DFT results

Task: estimate the transition-state theory on r²SCAN+rVV10 result for the reaction [C8H18O3P]* + Ru(tmm)(CO)3 → [C8H18O3P]Ru(tmm)(CO)2* + CO (Ru(tmm)(CO)3 = tricarbonyl(trimethylenemethane)ruthenium) at a full inhibitor layer of octylphosphonic acid (bound by OctPO3H2 → PC8H18O3* + ½ H2; 5.4 per nm²), less one molecule per cell, on bare Cu(111) slab (1.48 nm² cell, gas at 10 Pa) (remark: not checked against measurements; from a constrained structure, not a true saddle; its electronic state is in doubt; the reference layer relaxed to a lower form; with estimated vibrations).
Answer: E<sub>a</sub>(from adsorbed state, 250 °C) in the Arrhenius rate law 3.75 eV, log10(A / s⁻¹) for the reaction from the adsorbed state at 250 °C 12.6, log10[k(250 °C)/s⁻¹] for the adsorbed precursor state reacting -23.5 and log10 of the reaction probability per impingement at T = 250 °C -38.6

Q: What does HSE06-D3(BJ)//r²SCAN+rVV10 give for the reaction O-H* + Hf(OiPr)4 → O-Hf(OiPr)3* + iPrOH (Hf(OiPr)4 = tetraisopropoxohafnium) at a full inhibitor layer of bis(dimethylamino)dimethylsilane (bound by SiMe2(NMe2)2 + H* → SiC4H12N* + C2H7N; 1.7 per nm²) on amorphous HfO<sub>2</sub> with 6.7 OH per 100 Å² of surface (1.19 nm² cell) (remark: not checked against measurements; a surface atom is drawn up, over an unknown barrier; one patch of a glass that a learned potential made; the top may be a constrained point on the way into the layer)?
A: The ΔE<sub>TS</sub> (vs. separated reactants) is 0.25 eV and the TS energy on the inhibited surface relative to that on the uninhibited surface, each at its best site is 2.95 eV.

Q: What does r²SCAN+rVV10 give for the reaction O-H* + Mn(iPr-amd)2 → O-Mn(iPr-amd)* + HiPr-amd (Mn(iPr-amd)2 = bis(N,N'-diisopropylacetamidinato)manganese) at a full inhibitor layer of (dimethylamino)trimethylsilane (bound by SiMe3(NMe2) + H* → SiC3H9* + C2H7N; 2.8 per nm²), less one molecule per cell, on amorphous SiO<sub>2</sub> with 4.1 OH per 100 Å² of surface (1.45 nm² cell) (remark: not checked against measurements; crowded by its periodic images; one patch of a glass that a learned potential made; the slab has a lower form)?
A: The activation energy E<sub>a</sub> referenced to the adsorbed state is 0.59 eV.

Task: estimate the HSE06-D3(BJ)//r²SCAN+rVV10 result for the reaction O-H* + Hf(NMe2)4 → O-Hf(NMe2)3* + HNMe2 (Hf(NMe2)4 = tetrakis(dimethylamido)hafnium) at a full inhibitor layer of bis(dimethylamino)dimethylsilane (bound by SiMe2(NMe2)2 + H* → SiC4H12N* + C2H7N; 2.0 per nm²), less one molecule per cell, on amorphous MoO<sub>3</sub>, OH coverage 4.1 nm⁻² (native MoOx model) (1.46 nm² cell) (remark: not checked against measurements; its electronic state is in doubt; one patch of a glass that a learned potential made).
Answer: reaction energy before product desorption, relative to the separated reactants -3.05 eV and reaction energy from the separated reactants to the separated products -1.91 eV

Task: estimate the transition-state theory on optB88-vdW//r²SCAN+rVV10 result for the reaction O-H* + Ru(tmm)(CO)3 → O-Ru(CO)3(tmm·H)* (Ru(tmm)(CO)3 = tricarbonyl(trimethylenemethane)ruthenium) on OH/H-terminated Si(100)-(2×1) (one of each per dimer, all OH on the same side of the dimer row) (1.18 nm² cell, gas at 10 Pa) (remark: r2SCAN+rVV10 missed its lab check on sticking probabilities; the product can fall back, so it assumes a further step that takes 1 s).
Answer: base-10 logarithm of the per-site net rate in s⁻¹ at 150 °C, assuming no competing reactions -6.5, base-10 logarithm of the per-site net rate in s⁻¹ at 250 °C, assuming no competing reactions -7.9, base-10 logarithm of the per-site net rate in s⁻¹ at 350 °C, assuming no competing reactions -8.9 and base-10 logarithm of the per-site net rate in s⁻¹ at 450 °C, assuming no competing reactions -9.5

Q: What does transition-state theory on rev-vdW-DF2//r²SCAN+rVV10 give for the reaction C7H18NSi* + H2O → SiMe3(NEt2) + OH* at a full inhibitor layer of (diethylamino)trimethylsilane (bound by SiMe3(NEt2) → SiC7H18N* + ½ H2; 1.9 per nm²) on bare Ru(0001) slab (1.57 nm² cell, gas at 10 Pa) (remark: r2SCAN+rVV10 missed its lab check on layers' densities and losses; includes a rearrangement of the surface; other bonds change too; the loss may only thin the layer)?
A: The base-10 logarithm of the per-site net rate in s⁻¹ at 150 °C, assuming no competing reactions is -6.4, the base-10 logarithm of the per-site net rate in s⁻¹ at 250 °C, assuming no competing reactions is -4.9, the base-10 logarithm of the per-site net rate in s⁻¹ at 350 °C, assuming no competing reactions is -3.9 and the base-10 logarithm of the per-site net rate in s⁻¹ at 450 °C, assuming no competing reactions is -3.2.

Task: estimate the rev-vdW-DF2//r²SCAN+rVV10 result for the reaction O-H* + Hf(MeCp)2Me2 → O-Hf(MeCp)Me2* + MeCpH (Hf(MeCp)2Me2 = dimethylbis(methylcyclopentadienyl)hafnium) on H/O/TiN(111) with a full O layer on the next-layer N sites and an H:O ratio of 1:3, H sitting on O (1.62 nm² cell) (remark: r2SCAN+rVV10 missed its lab check on barriers; a higher saddle may lie on the way; an unconfirmed saddle).
Answer: activation energy E<sub>a</sub> referenced to the adsorbed state 1.56 eV and ΔE<sub>TS</sub> (vs. separated reactants) 0.63 eV

Task: estimate the transition-state theory on optB88-vdW//r²SCAN+rVV10 (no better than guessing on published processes) result for the initial uptake of tricarbonyl(trimethylenemethane)ruthenium with no inhibitor on Co(0001) with 1 ML H in fcc hollow sites versus amorphous SiO<sub>2</sub> with 4.1 OH per nm² (precursor at 10 Pa) (remark: r2SCAN+rVV10 missed its lab check on sticking probabilities; first steps on ideal surfaces, not a film's selectivity; one patch of a glass that a learned potential made; the limits are for a further step that takes 1 s or no time; the reference surface relaxed to a lower form; the slab has a lower form; this approach missed its lab check on selectivity; uptake on H-covered Co may be too low).
Answer: lower bound of log₁₀(r<sub>A</sub>/r<sub>B</sub>) with A = H-covered Co and B = SiO<sub>2</sub> at 250 °C -16.4, lower bound of log₁₀(r<sub>A</sub>/r<sub>B</sub>) with A = H-covered Co and B = SiO<sub>2</sub> at 350 °C -14.3, upper-bound estimate of lg[R(H-covered Co)/R(SiO<sub>2</sub>)], T = 250 °C -14.2 and upper-bound estimate of lg[R(H-covered Co)/R(SiO<sub>2</sub>)], T = 350 °C -10.4

Task: estimate the transition-state theory on rev-vdW-DF2//r²SCAN+rVV10 result for the reaction Ru(dmbd)(CO)3 → C9H9O3Ru* + H* (by C-H scission; Ru(dmbd)(CO)3 = tricarbonyl(2,3-dimethylbutadiene)ruthenium) on NiAl(110) (clean surface) (0.92 nm² cell, gas at 10 Pa) (remark: this method missed its lab check on sticking probabilities; assumes that the H is carried off; other bonds change too; the adsorbed molecule has a nearly broken bond; with estimated vibrations).
Answer: base-10 logarithm of the per-site net rate in s⁻¹ at 150 °C, assuming no competing reactions -1.1, base-10 logarithm of the per-site net rate in s⁻¹ at 250 °C, assuming no competing reactions -1.6, base-10 logarithm of the per-site net rate in s⁻¹ at 350 °C, assuming no competing reactions -1.9 and base-10 logarithm of the per-site net rate in s⁻¹ at 450 °C, assuming no competing reactions -2.1

Task: estimate the r²SCAN+rVV10 result for the reaction C8H18O3P* + H2O → OctPO3H2 + OH* at a full inhibitor layer of octylphosphonic acid (bound by OctPO3H2 → PC8H18O3* + ½ H2; 5.4 per nm²) on bare W(110) slab (1.48 nm² cell) (remark: this method missed its lab check on layers' densities and losses).
Answer: activation energy E<sub>a</sub> referenced to the adsorbed state 0.64 eV, ΔE<sub>TS</sub> (vs. separated reactants) 0.02 eV, reaction energy before product desorption, relative to the separated reactants -0.08 eV, reaction energy from the separated reactants to the separated products 2.32 eV and gaseous product desorption energy 2.40 eV

Q: What does transition-state theory on HSE06-D3(BJ)//r²SCAN+rVV10 give for the reaction Ge-H* + SiCl4 → Ge-SiCl3* + HCl on Si<sub>0.5</sub>Ge<sub>0.5</sub>(100)-(2×1) with the dangling bond of each dimer atom saturated by one H (1.22 nm² cell, gas at 10 Pa) (remark: r2SCAN+rVV10 missed its lab check on sticking probabilities; one random arrangement of the alloy; other bonds change too; with estimated vibrations)?
A: The base-10 logarithm of the per-site net rate in s⁻¹ at 150 °C, assuming no competing reactions is -16.4, the base-10 logarithm of the per-site net rate in s⁻¹ at 250 °C, assuming no competing reactions is -13.2, the base-10 logarithm of the per-site net rate in s⁻¹ at 350 °C, assuming no competing reactions is -11.0 and the base-10 logarithm of the per-site net rate in s⁻¹ at 450 °C, assuming no competing reactions is -9.3.

Q: What does transition-state theory on r²SCAN+rVV10 give for the reaction Ru(EtCp)2 → C14H17Ru* + H* (by C-H scission, on the surface's metal atoms; Ru(EtCp)2 = bis(ethylcyclopentadienyl)ruthenium) at a full inhibitor layer of (dimethylamino)trimethylsilane (bound by SiMe3(NMe2) → SiC3H9* + C2H6N*; 1.1 per nm²), less one molecule per cell, on Mo(110) with a (2×1) overlayer of 0.5 ML O in threefold hollow sites (1.82 nm² cell, gas at 10 Pa) (remark: not checked against measurements; assumes that the H is carried off; with estimated vibrations)?
A: The base-10 logarithm of the per-site net rate in s⁻¹ at 150 °C, assuming no competing reactions is 3.5, the base-10 logarithm of the per-site net rate in s⁻¹ at 250 °C, assuming no competing reactions is 2.8 and the base-10 logarithm of the per-site net rate in s⁻¹ at 350 °C, assuming no competing reactions is 2.2.

Task: estimate the transition-state theory on rev-vdW-DF2//r²SCAN+rVV10 result for the reaction [C4H9S]* + MoO2Cl2 → Cl* + [C4H9S]MoO2Cl at a full inhibitor layer of butanethiol (bound by BuSH → C4H9S* + ½ H2; 7.0 per nm²) on bare Rh(111) slab (0.99 nm² cell, gas at 10 Pa) (remark: not checked against measurements; a lower path may exist; an inhibitor lifts off the surface, over an unknown barrier; from a constrained structure, not a true saddle; includes a rearrangement of the surface; its electronic state is in doubt; r2SCAN+rVV10's magnetism here may be an artefact; with estimated vibrations).
Answer: log10[k(400 °C)/s⁻¹] for the adsorbed precursor state reacting -25.7

Task: estimate the r²SCAN+rVV10 result for the reaction Ru(tmm)(CO)3 → Ru(tmm)(CO)2* + CO (Ru(tmm)(CO)3 = tricarbonyl(trimethylenemethane)ruthenium) at a full inhibitor layer of aniline (bound by aniline + OH* → C6H6N* + H2O; 3.3 per nm²), less one molecule per cell, on OH-terminated hexagonal La<sub>2</sub>O<sub>3</sub>(0001) at a coverage of 10.0 OH nm⁻² (1.20 nm² cell) (remark: the slab has a lower form; the surface has many forms, and lower ones may exist).
Answer: reacting Ru···O separation at the transition state 3.01 angstrom and reacting Ru···C separation at the transition state 3.99 angstrom

Q: What does rev-vdW-DF2//r²SCAN+rVV10 give for MoO2Cl2 adsorbed on a full inhibitor layer of acetic acid (bound by AcOH → C2H3O2* + ½ H2; 5.2 per nm²) on bare cubic-phase TaN(100) with a distortion (1.54 nm² cell) (remark: not checked against measurements; the adsorbed precursor is ionized, so this holds only at about one per cell; the ideal slab's distortion is peculiar to this cell)?
A: The energy change on adsorption of the intact molecule (negative if bound) is -0.84 eV.